DFT results

Formula; Space group; System; Method; Remark; RPA energy released on O2 uptake [eV per molecule]
OsSbS; P21/c; -; the RPA on a reaction (on r²SCAN's orbitals); -; 4.33
ordered ZnTe0.5Se0.5; R3m; -; the RPA on a reaction (on r²SCAN's orbitals); -; 4.73
ZnIn2SnP4; I-4; reaction: uptake_O2; the RPA on a reaction (on r²SCAN's orbitals); -; 6.42
AlSiTe3; P-31m; -; the RPA on a reaction (on r²SCAN's orbitals, with some energies from r²SCAN+rVV10); with the correction of another form of a product; 9.20
InSiTe3; P-31m; -; the RPA on a reaction (on r²SCAN's orbitals); -; 8.72
CdAsP; I212121; -; the RPA on a reaction (on r²SCAN's orbitals); -; 6.45
KInTe2; I4/mcm; -; the RPA on a reaction (on r²SCAN's orbitals, with some energies from r²SCAN+rVV10); with the correction of another form of a product; 4.41
BaTiN2; P4/nmm; -; the RPA on a reaction (on r²SCAN's orbitals, with some energies from r²SCAN); with the correction of another form of a product; 7.71
MgCdSeS; P3m1; -; the RPA on a reaction (on r²SCAN's orbitals); -; 5.97
Rb2PtTe2; Immm; -; the RPA on a reaction (on r²SCAN's orbitals); -; 4.07